Computed values

Task: estimate the revPBE result for Pd3Hg (Pm-3m).
Answer: density of states within about 0.2 eV of the Fermi level 0.971 states/eV per atom and mean Fermi velocity 3.528 10⁵ m/s

Q: What does PBE+D3(BJ) give for WReSe4 (P-6m2)?
A: The density of states within about 0.2 eV of the Fermi level is 0.549 states/eV per atom, the spin polarisation near the Fermi level is 10.96 % and the largest spin moment on one atom is 0.322 μB.

Task: estimate the LDA (VWN) result for WAs2 (I4/mmm).
Answer: density of states within about 0.2 eV of the Fermi level 0.651 states/eV per atom and mean Fermi velocity 5.684 10⁵ m/s

Q: What does WC give for ZnAl (Fd-3m) (on the lattice of LiAl)?
A: The density of states within about 0.2 eV of the Fermi level is 0.350 states/eV per atom and the mean Fermi velocity is 13.41 10⁵ m/s.